Computed values

TiIn (P4/mmm), ε_[100] = +0.75%, uniaxial; WC; mean density of states in a window of roughly ±0.2 eV centred on EF: 0.786 states/eV per atom; Fermi velocity averaged over the Fermi surface: 3.725 10⁵ m/s